Simulation summary

single Ta adatom on 1.5% biaxially tensile-strained Rh(111) | transition-state theory on RPBE with PBEsol's prefactor (remark: not checked against measurements) | hopping rate per path in the easiest direction at 25 °C: 720000 s⁻¹ | hopping rate per path in the easiest direction at 100 °C: 1.5e+07 s⁻¹ | hopping rate per path in the easiest direction at 250 °C: 4.5e+08 s⁻¹ | hopping rate per path in the easiest direction at 400 °C: 3e+09 s⁻¹